Simulation summary

Task: estimate the r2SCAN result for the polar Pca2₁ phase of HfO₂ with 12.5 cat.% Sc and 6.25 cat.% Mo (at zero stress, one Hf₂₆Sc₄Mo₂O₆₄ SQS realization, spatially uniform switching, roles of polar and spacer layers exchanged) (remark: the same calculation in r2SCAN+rVV10 missed its lab check; another path to the same state is lower; real films switch at far lower fields).
Answer: intrinsic coercive field from the maximum slope of the switching path, forward 15.5 MV/cm and E_c,int from the path's maximum slope, backward direction 20.5 MV/cm

Task: estimate the r2SCAN+rVV10 result for HfO₂ (polar orthorhombic Pca2₁) doped with Na on 6.25% of the cation sublattice and charge-balanced by vacancies on 4.69% of O sites (cell relaxed to zero stress, single Hf₃₀Na₂O₆₁ SQS, all units switched together through Pbcm, oxygen penetrating the cation planes) (remark: this method missed its lab check; real films switch at far lower fields).
Answer: intrinsic coercive field from the maximum slope of the switching path, forward 23.3 MV/cm and E_c,int from the path's maximum slope, backward direction 19.4 MV/cm

Q: What does LDA give for wurtzite AlN with Ca on 16.7% of the cation sites and Hf on 16.7% of the cation sites ((0001) film at -2% biaxial strain, one quasi-random Al32Ca8Hf8N48 cell, uniform polarization reversal through the layered hexagonal structure) (remark: the same calculation in r2SCAN+rVV10 missed its lab check; real films switch at far lower fields)?
A: The intrinsic coercive field from the maximum slope of the switching path, forward is 36.7 MV/cm and the E_c,int from the path's maximum slope, backward direction is 36.2 MV/cm.

Q: What does PBEsol give for wurtzite Al0.75Sc0.25N with Mg on 2.08% of the cation sites and Zr on 2.08% of the cation sites (stress-free, one quasi-random Al34Sc12ZrMgN48 cell, uniform polarization reversal through the layered hexagonal structure) (remark: the same calculation in r2SCAN+rVV10 missed its lab check; real films switch at far lower fields)?
A: The intrinsic coercive field from the maximum slope of the switching path, forward is 12.2 MV/cm and the E_c,int from the path's maximum slope, backward direction is 11.4 MV/cm.

Task: estimate the PBEsol result for strontium- and germanium-codoped wurtzite GaN, with 4.17% and 4.17% of cation sites occupied, respectively (0 GPa, one Ga₄₄Sr₂Ge₂N₄₈ quasirandom supercell, spatially uniform +P to −P switching through P6_3/mmc) (remark: the same calculation in r2SCAN+rVV10 missed its lab check; real films switch at far lower fields).
Answer: intrinsic coercive field from the maximum slope of the switching path, forward 40.7 MV/cm and E_c,int from the path's maximum slope, backward direction 41.2 MV/cm

Task: estimate the r2SCAN+rVV10 result for Hf₀.₅Zr₀.₅O₂ (polar orthorhombic Pca2₁) doped with Tm on 12.5% of the cation sublattice and charge-balanced by vacancies on 3.12% of O sites (at zero stress, one Hf₁₄Zr₁₄Tm₄O₆₂ SQS realization, spatially uniform switching, roles of polar and spacer layers exchanged) (remark: this method missed its lab check; real films switch at far lower fields).
Answer: intrinsic coercive field from the maximum slope of the switching path, forward 5.9 MV/cm and E_c,int from the path's maximum slope, backward direction 2.1 MV/cm

Task: estimate the r2SCAN result for HfO₂ (polar orthorhombic Pca2₁) doped with Gd on 6.25% of the cation sublattice and charge-balanced by vacancies on 1.56% of O sites ((111) film, +2% biaxial strain, Hf₃₀Gd₂O₆₃ SQS cell, homogeneous polarization switching via Pbcm with O crossing the cation planes) (remark: the same calculation in r2SCAN+rVV10 missed its lab check; real films switch at far lower fields).
Answer: intrinsic coercive field from the maximum slope of the switching path, forward 20.0 MV/cm and E_c,int from the path's maximum slope, backward direction 19.2 MV/cm

Q: What does PBEsol give for polar orthorhombic (Pca21) ZrO2 with Ce on 12.5% of the cation sites ((111) film at +2% biaxial strain, one quasi-random Zr28Ce4O64 cell, uniform polarization reversal with the polar and spacer layers swapping roles) (remark: the same calculation in r2SCAN+rVV10 missed its lab check; real films switch at far lower fields)?
A: The intrinsic coercive field from the maximum slope of the switching path, forward is 4.3 MV/cm and the E_c,int from the path's maximum slope, backward direction is 3.8 MV/cm.

Task: estimate the r2SCAN+rVV10 result for Hf₀.₅Zr₀.₅O₂ (polar orthorhombic Pca2₁) doped with Zn on 3.12% of the cation sublattice and charge-balanced by vacancies on 1.56% of O sites (film orientation (111), biaxial strain -2%, one Zr₁₆Hf₁₅ZnO₆₃ SQS, switching path: uniform, polar ↔ spacer layer swap) (remark: this method missed its lab check; real films switch at far lower fields).
Answer: intrinsic coercive field from the maximum slope of the switching path, forward 9.7 MV/cm and E_c,int from the path's maximum slope, backward direction 6.2 MV/cm

Q: What does r2SCAN+rVV10 give for polar orthorhombic (Pca21) Hf0.5Zr0.5O2 with Mg on 6.25% of the cation sites and compensating vacancies on 3.12% of the O sites ((111) film at +2% biaxial strain, one quasi-random Hf15Zr15Mg2O62 cell, uniform polarization reversal with the polar and spacer layers swapping roles) (remark: this method missed its lab check; real films switch at far lower fields)?
A: The intrinsic coercive field from the maximum slope of the switching path, forward is 7.2 MV/cm and the E_c,int from the path's maximum slope, backward direction is 5.4 MV/cm.

Q: What does r2SCAN+rVV10 give for Sn-substituted Pca2₁ Hf₀.₅Zr₀.₅O₂, 6.25% of cation sites ((001) film, -2% biaxial strain, Hf₁₅Zr₁₅Sn₂O₆₄ SQS cell, homogeneous polarization switching via Pbcm with O crossing the cation planes) (remark: this method missed its lab check; real films switch at far lower fields)?
A: The intrinsic coercive field from the maximum slope of the switching path, forward is 15.1 MV/cm and the E_c,int from the path's maximum slope, backward direction is 15.2 MV/cm.

Q: What does r2SCAN give for lithium- and silicon-codoped wurtzite GaN, with 2.08% and 4.17% of cation sites occupied, respectively (0 GPa, one Ga₄₅Si₂LiN₄₈ quasirandom supercell, spatially uniform +P to −P switching through P6_3/mmc) (remark: the same calculation in r2SCAN+rVV10 missed its lab check; real films switch at far lower fields)?
A: The intrinsic coercive field from the maximum slope of the switching path, forward is 39.5 MV/cm and the E_c,int from the path's maximum slope, backward direction is 39.7 MV/cm.

Task: estimate the PBEsol result for the polar Pca2₁ phase of Hf₀.₅Zr₀.₅O₂ with 6.25 cat.% Mg and 12.5 cat.% Nb (fully relaxed, one Hf₁₃Zr₁₃Nb₄Mg₂O₆₄ SQS, uniform switching through the tetragonal P4_2/nmc structure) (remark: the same calculation in r2SCAN+rVV10 missed its lab check; the tetragonal structure is distorted; real films switch at far lower fields).
Answer: intrinsic coercive field from the maximum slope of the switching path, forward 9.8 MV/cm and E_c,int from the path's maximum slope, backward direction 12.0 MV/cm

Q: What does LDA give for wurtzite GaN with Be on 12.5% of the cation sites and Ti on 12.5% of the cation sites (stress-free, one quasi-random Ga36Be6Ti6N48 cell, uniform polarization reversal through the layered hexagonal structure) (remark: the same calculation in r2SCAN+rVV10 missed its lab check; real films switch at far lower fields)?
A: The intrinsic coercive field from the maximum slope of the switching path, forward is 26.9 MV/cm and the E_c,int from the path's maximum slope, backward direction is 27.3 MV/cm.

Q: What does r2SCAN+rVV10 give for Ce-substituted Pca2₁ HfO₂, 12.5% of cation sites (film orientation (111), biaxial strain -2%, one Hf₂₈Ce₄O₆₄ SQS, switching path: uniform, polar ↔ spacer layer swap) (remark: this method missed its lab check; real films switch at far lower fields)?
A: The intrinsic coercive field from the maximum slope of the switching path, forward is 10.4 MV/cm and the E_c,int from the path's maximum slope, backward direction is 8.7 MV/cm.

Task: estimate the LDA result for Ti-substituted Pca2₁ Hf₀.₇₅Zr₀.₂₅O₂, 6.25% of cation sites (at zero stress, one Hf₂₃Zr₇Ti₂O₆₄ SQS realization, spatially uniform switching, roles of polar and spacer layers exchanged) (remark: the same calculation in r2SCAN+rVV10 missed its lab check; another path to the same state is lower; real films switch at far lower fields).
Answer: intrinsic coercive field from the maximum slope of the switching path, forward 18.0 MV/cm and E_c,int from the path's maximum slope, backward direction 18.6 MV/cm

Q: What does LDA give for ZrO₂ (polar orthorhombic Pca2₁) doped with Y on 12.5% of the cation sublattice and charge-balanced by vacancies on 3.12% of O sites (film orientation (001), biaxial strain +2%, one Zr₂₈Y₄O₆₂ SQS, switching path: uniform, polar ↔ spacer layer swap) (remark: the same calculation in r2SCAN+rVV10 missed its lab check; a more distorted form of the stress-free polar phase is lower; real films switch at far lower fields)?
A: The intrinsic coercive field from the maximum slope of the switching path, forward is 5.4 MV/cm and the E_c,int from the path's maximum slope, backward direction is 4.0 MV/cm.

Q: What does LDA give for ZrO₂ (polar orthorhombic Pca2₁) doped with Ga on 6.25% of the cation sublattice and charge-balanced by vacancies on 1.56% of O sites ((111) film, +2% biaxial strain, Zr₃₀Ga₂O₆₃ SQS cell, homogeneous polarization switching via Pbcm with O crossing the cation planes) (remark: the same calculation in r2SCAN+rVV10 missed its lab check; real films switch at far lower fields)?
A: The intrinsic coercive field from the maximum slope of the switching path, forward is 14.6 MV/cm and the E_c,int from the path's maximum slope, backward direction is 16.5 MV/cm.

Q: What does PBEsol give for wurtzite-type ZnS with calcium substituted on 25% of the cation sites (0 GPa, one Zn₃₆Ca₁₂S₄₈ quasirandom supercell, spatially uniform +P to −P switching through P6_3/mmc) (remark: the same calculation in r2SCAN+rVV10 missed its lab check; real films switch at far lower fields)?
A: The intrinsic coercive field from the maximum slope of the switching path, forward is 23.8 MV/cm and the E_c,int from the path's maximum slope, backward direction is 22.3 MV/cm.

Task: estimate the LDA result for Hf₀.₅Zr₀.₅O₂:Se in the polar Pca21 orthorhombic phase, 1.56% anion-site substitution (cell relaxed to zero stress, single Hf₁₆Zr₁₆O₆₃Se SQS, all units switched together through Pbcm, oxygen penetrating the cation planes) (remark: the same calculation in r2SCAN+rVV10 missed its lab check; real films switch at far lower fields).
Answer: intrinsic coercive field from the maximum slope of the switching path, forward 14.3 MV/cm and E_c,int from the path's maximum slope, backward direction 15.0 MV/cm

Q: What does LDA give for ZrO₂ (polar orthorhombic Pca2₁) doped with Be on 3.12% of the cation sublattice and charge-balanced by vacancies on 1.56% of O sites (film orientation (001), biaxial strain -2%, one Zr₃₁BeO₆₃ SQS, switching path: uniform, polar ↔ spacer layer swap) (remark: the same calculation in r2SCAN+rVV10 missed its lab check; real films switch at far lower fields)?
A: The intrinsic coercive field from the maximum slope of the switching path, forward is 8.3 MV/cm and the E_c,int from the path's maximum slope, backward direction is 9.8 MV/cm.

Task: estimate the LDA result for wurtzite-type BeO with magnesium substituted on 8.33% of the cation sites (0 GPa, one Be₄₄Mg₄O₄₈ quasirandom supercell, spatially uniform +P to −P switching through P6_3/mmc) (remark: the same calculation in r2SCAN+rVV10 missed its lab check; real films switch at far lower fields).
Answer: intrinsic coercive field from the maximum slope of the switching path, forward 46.3 MV/cm and E_c,int from the path's maximum slope, backward direction 46.0 MV/cm

Task: estimate the r2SCAN+rVV10 result for Hf₀.₅Zr₀.₅O₂ in the polar orthorhombic Pca2_1 phase ((101) film, -1% biaxial strain, Hf₁₆Zr₁₆O₆₄ SQS cell, homogeneous polarization switching via Pbcm with O crossing the cation planes) (remark: this method missed its lab check; real films switch at far lower fields).
Answer: intrinsic coercive field from the maximum slope of the switching path, forward 15.0 MV/cm and E_c,int from the path's maximum slope, backward direction 15.0 MV/cm

Task: estimate the PBEsol result for the polar Pca2₁ phase of HfO₂ with 6.25 cat.% La and 6.25 cat.% Nb ((001) film, +2% biaxial strain, Hf₂₈La₂Nb₂O₆₄ SQS cell, homogeneous polarization switching via Pbcm with O crossing the cation planes) (remark: the same calculation in r2SCAN+rVV10 missed its lab check; real films switch at far lower fields).
Answer: intrinsic coercive field from the maximum slope of the switching path, forward 16.7 MV/cm and E_c,int from the path's maximum slope, backward direction 16.4 MV/cm

Task: estimate the r2SCAN result for magnesium- and molybdenum-codoped wurtzite AlN, with 6.25% and 2.08% of cation sites occupied, respectively (0 GPa, one Al₄₄Mg₃MoN₄₈ quasirandom supercell, spatially uniform +P to −P switching through P6_3/mmc) (remark: the same calculation in r2SCAN+rVV10 missed its lab check; real films switch at far lower fields).
Answer: intrinsic coercive field from the maximum slope of the switching path, forward 25.9 MV/cm and E_c,int from the path's maximum slope, backward direction 27.3 MV/cm

Task: estimate the r2SCAN result for polar orthorhombic (Pca21) HfO2 with Y on 3.12% of the cation sites and V on 3.12% of the cation sites (stress-free, one quasi-random Hf30YVO64 cell, uniform polarization reversal through the tetragonal structure) (remark: the same calculation in r2SCAN+rVV10 missed its lab check; the tetragonal structure is distorted; real films switch at far lower fields).
Answer: intrinsic coercive field from the maximum slope of the switching path, forward 18.0 MV/cm and E_c,int from the path's maximum slope, backward direction 14.3 MV/cm

Q: What does r2SCAN give for wurtzite AlN with Mg on 8.33% of the cation sites and Ge on 8.33% of the cation sites (stress-free, one quasi-random Al40Mg4Ge4N48 cell, uniform polarization reversal through the layered hexagonal structure) (remark: the same calculation in r2SCAN+rVV10 missed its lab check; real films switch at far lower fields)?
A: The intrinsic coercive field from the maximum slope of the switching path, forward is 31.8 MV/cm and the E_c,int from the path's maximum slope, backward direction is 31.5 MV/cm.

Task: estimate the PBEsol result for Hf₀.₇₅Zr₀.₂₅O₂ (polar orthorhombic Pca2₁) doped with Y on 12.5% of the cation sublattice and charge-balanced by vacancies on 3.12% of O sites (at zero stress, one Hf₂₁Zr₇Y₄O₆₂ SQS realization, spatially uniform switching, roles of polar and spacer layers exchanged) (remark: the same calculation in r2SCAN+rVV10 missed its lab check; real films switch at far lower fields).
Answer: intrinsic coercive field from the maximum slope of the switching path, forward 7.6 MV/cm and E_c,int from the path's maximum slope, backward direction 1.7 MV/cm

Q: What does LDA give for wurtzite AlN with Zn on 8.33% of the cation sites and Zr on 8.33% of the cation sites ((0001) film at 0% biaxial strain, one quasi-random Al40Zn4Zr4N48 cell, uniform polarization reversal through the layered hexagonal structure) (remark: the same calculation in r2SCAN+rVV10 missed its lab check; real films switch at far lower fields)?
A: The intrinsic coercive field from the maximum slope of the switching path, forward is 29.1 MV/cm and the E_c,int from the path's maximum slope, backward direction is 29.4 MV/cm.

Q: What does r2SCAN+rVV10 give for lithium- and boron-codoped wurtzite ZnO, with 4.17% and 4.17% of cation sites occupied, respectively (0 GPa, one Zn₄₄Li₂B₂O₄₈ quasirandom supercell, spatially uniform +P to −P switching through P6_3/mmc) (remark: this method missed its lab check; real films switch at far lower fields)?
A: The intrinsic coercive field from the maximum slope of the switching path, forward is 21.0 MV/cm and the E_c,int from the path's maximum slope, backward direction is 20.2 MV/cm.

Q: What does r2SCAN+rVV10 give for Hf₀.₇₅Zr₀.₂₅O₂ (polar orthorhombic Pca2₁) doped with Gd on 12.5% of the cation sublattice and charge-balanced by vacancies on 3.12% of O sites (cell relaxed to zero stress, single Hf₂₁Zr₇Gd₄O₆₂ SQS, all units switched together through Pbcm, oxygen penetrating the cation planes) (remark: this method missed its lab check; real films switch at far lower fields)?
A: The intrinsic coercive field from the maximum slope of the switching path, forward is 20.7 MV/cm and the E_c,int from the path's maximum slope, backward direction is 30.0 MV/cm.

Q: What does LDA give for wurtzite Al₀.₇₅Sc₀.₂₅N with Be on 8.33% of the cation sites and O on 8.33% of the anion sites (0 GPa, one Al₃₂Sc₁₂Be₄N₄₄O₄ quasirandom supercell, spatially uniform +P to −P switching through P6_3/mmc) (remark: the same calculation in r2SCAN+rVV10 missed its lab check; real films switch at far lower fields)?
A: The intrinsic coercive field from the maximum slope of the switching path, forward is 11.5 MV/cm and the E_c,int from the path's maximum slope, backward direction is 11.1 MV/cm.